compound & space group & case & functional & remark & result \\
\hline
CuNi$_{3}$ & No. 59 & - & r²SCAN & - & density of states within about 0.4 eV of the Fermi level 1.064 states/eV per atom; spin polarisation near the Fermi level -69.38 %; largest spin moment on one atom 0.678 μB \\
Al$_{2}$GaAs$_{3}$ & No. 156 & - & PET-OMat-S (machine-learned potential) & - & bulk modulus 64 GPa \\
BeCd$_{3}$S$_{2}$Te$_{2}$ & No. 6 & biaxially strained by -1.5% in the (001) plane & HSE06 & - & electron effective mass 0.18 m_e \\
pyrite-type lead dioxide & No. 205 & biaxially strained by +0.5% in the (001) plane & WC & - & energy relative to the unstrained cell 0.365 meV/atom; mean in-plane stress, positive in tension 0.866 GPa \\
HgCd$_{2}$S$_{2}$Te & No. 44 & - & PBEsol & - & lattice constant a 4.295 Å; lattice constant b 12.88 Å; lattice constant c 6.045 Å; density 6.132 g/cm³; mean distance to the nearest neighbour 2.580 Å \\
VW3O8 & Pmmn & - & r²SCAN & - & formation energy -2.23 eV/atom \\
Ga$_{2}$Si$_{2}$O$_{7}$ & No. 12 & uniaxial strain ∥ [001]: -1.2% & LDA & - & electron effective mass 0.39 m_e \\
Ga$_{2}$CuPt$_{4}$La & No. 12 & biaxially strained by +1.5% in the (001) plane & r²SCAN & - & density of states within about 0.2 eV of the Fermi level 0.410 states/eV per atom; energy relative to the unstrained cell 6.310 meV/atom; mean in-plane stress, positive in tension 3.918 GPa \\
Cu$_{4}$Pt$_{5}$Mo & No. 123 & - & PBEsol & without LO-TO splitting & highest zone-center phonon 244 cm-1 \\
Pb3CdTe4 & R-3m & - & r²SCAN+rVV10 & - & bulk modulus 48 GPa \\
NpLi$_{4}$O$_{5}$ & No. 87 & - & PBEsol & - & bulk modulus 89 GPa \\
Ga$_{2}$In$_{4}$P$_{5}$As & No. 156 & - & r²SCAN & - & calculated band gap 0.51 eV \\